{"compound": "BiAuNa2", "space_group": "#63", "method": "DFT-PBEsol", "Hill-averaged shear modulus G_H [GPa]": 13.30, "E_Hill [GPa]": 34.19, "Voigt-Reuss-Hill Poisson ratio ν_VRH": 0.285, "aggregate compressional wave velocity V_P [km s⁻¹]": 2.483, "shear sound speed (polycrystalline) [km s⁻¹]": 1.361}
{"compound": "Co3FeTi4", "space_group": "#139", "system": "ordered I4/mmm structure with 50% unlike-atom pairs", "method": "PET-OMat-S (machine-learned potential)", "Hill-averaged shear modulus G_H [GPa]": 63.89, "E_Hill [GPa]": 168.8, "maximum zone-centre phonon frequency ω_max of the modelled cell [cm-1]": 326.5, "configurational energy (P4/mmm ordering taken as zero) [meV atom⁻¹]": 2.781, "Voigt-Reuss-Hill Poisson ratio ν_VRH": 0.321, "aggregate compressional wave velocity V_P [km s⁻¹]": 6.019}
{"compound": "CoMg4", "space_group": "#72", "method": "EAM (force field)", "remark": "doubtful: it relaxed to a cell whose proportions differ from the given one's by over 8%", "Hill-averaged shear modulus G_H [GPa]": 11.32, "E_Hill [GPa]": 31.30, "Voigt-Reuss-Hill Poisson ratio ν_VRH": 0.382, "aggregate compressional wave velocity V_P [km s⁻¹]": 4.892, "shear sound speed (polycrystalline) [km s⁻¹]": 2.136, "θ_D^el [K]": 260.7}
{"compound": "Y2Zn3O6", "space_group": "#160", "method": "MACE-MPA-0 (machine-learned potential)", "Hill-averaged shear modulus G_H [GPa]": 43.17, "E_Hill [GPa]": 115.9, "c11 [GPa]": 194.7, "c12 [GPa]": 112.1, "c13 [GPa]": 81.71, "c33 [GPa]": 170.7}
{"compound": "Li2ScInS4", "space_group": "P2221", "method": "MACE-MPA-0 (machine-learned potential)", "Hill-averaged shear modulus G_H [GPa]": 14.88, "E_Hill [GPa]": 39.09, "Voigt-Reuss-Hill Poisson ratio ν_VRH": 0.314, "aggregate compressional wave velocity V_P [km s⁻¹]": 4.535, "shear sound speed (polycrystalline) [km s⁻¹]": 2.362, "θ_D^el [K]": 274.7}
{"compound": "Au2ScYGe2", "space_group": "#156", "method": "PET-MAD-S 1.6 (machine-learned potential)", "Hill-averaged shear modulus G_H [GPa]": 44.04, "E_Hill [GPa]": 115.0, "c11 [GPa]": 169.8, "c12 [GPa]": 99.81, "c13 [GPa]": 61.01, "c33 [GPa]": 128.3}
{"compound": "IrFe2", "space_group": "#63", "method": "MACE-MPA-0 (machine-learned potential)", "remark": "not the ground state", "Hill-averaged shear modulus G_H [GPa]": 59.59, "E_Hill [GPa]": 153.8, "Voigt-Reuss-Hill Poisson ratio ν_VRH": 0.290, "aggregate compressional wave velocity V_P [km s⁻¹]": 3.925, "shear sound speed (polycrystalline) [km s⁻¹]": 2.134, "θ_D^el [K]": 302.6}
{"compound": "YLi2AsO4", "space_group": "#10", "method": "MACE-MPA-0 (machine-learned potential)", "Hill-averaged shear modulus G_H [GPa]": 41.07, "E_Hill [GPa]": 105.8, "Voigt-Reuss-Hill Poisson ratio ν_VRH": 0.287, "aggregate compressional wave velocity V_P [km s⁻¹]": 5.665, "shear sound speed (polycrystalline) [km s⁻¹]": 3.093, "θ_D^el [K]": 452.6}
{"compound": "WAu4", "space_group": "R-3m", "method": "EAM (force field)", "Hill-averaged shear modulus G_H [GPa]": 30.71, "E_Hill [GPa]": 86.79, "c11 [GPa]": 230.7, "c12 [GPa]": 150.2, "c13 [GPa]": 129.2, "c33 [GPa]": 222.2}
{"compound": "Zr2Ti2W3N7", "space_group": "R3m", "method": "PET-OMat-S (machine-learned potential)", "Hill-averaged shear modulus G_H [GPa]": 102.6, "E_Hill [GPa]": 274.9, "c11 [GPa]": 396.8, "c12 [GPa]": 193.3, "c13 [GPa]": 254.1, "c33 [GPa]": 376.6}
{"compound": "Zn4Cd2SeTe5", "space_group": "#156", "method": "PET-OMat-S (machine-learned potential)", "Hill-averaged shear modulus G_H [GPa]": 17.53, "E_Hill [GPa]": 45.79, "c11 [GPa]": 64.45, "c12 [GPa]": 26.21, "c13 [GPa]": 24.05, "c33 [GPa]": 77.77}
{"compound": "ZrAg2Cl6", "space_group": "#148", "method": "r2SCAN+D3(BJ)", "Hill-averaged shear modulus G_H [GPa]": 7.29, "E_Hill [GPa]": 19.82, "c11 [GPa]": 33.30, "c12 [GPa]": 21.24, "c13 [GPa]": 16.83}